With r2SCAN meta-GGA, we obtain for Ca$_2$N$_2$Ni (C2/m) (+1% [010] uniaxial strain, lateral dimensions fixed) a density of electronic states g(E) within roughly 0.2 eV on either side of the Fermi level of 0.243 states/eV per atom.
With DFT (PBEsol), we obtain for Ag$_4$Au$_5$Bi (P3m1) a density of electronic states g(E) within roughly 0.2 eV on either side of the Fermi level of 0.318 states/eV per atom.